Within DFT (r2SCAN), an O atom (bonded to 2 Ga and 1 Zn; 3.22 Å from the defect) at interstitial H (charge -1; as a hydroxyl; nearest metals Ga at 2.4 Å, Zn at 2.6 Å, Ga at 2.6 Å, In at 2.7 Å and In at 2.9 Å) in a-InGaZnO4 (cooling rate 3 K/ps) (remark: not checked against measurements; a learned potential made the glass; metals trap two of the electrons, and in HSE06 such forms are almost never as stable as charge +1; includes a lasting rearrangement of the glass; without the cell's charged background, about 0.2 eV higher per unit of positive charge; with the core hole its sign may differ) is found to have an initial-state oxygen 1s core-electron binding energy minus its mean value in the film without defects of 0.26 eV and an initial-state O 1s core-level binding energy shift relative to the same atom in the defect-free structure of -0.01 eV.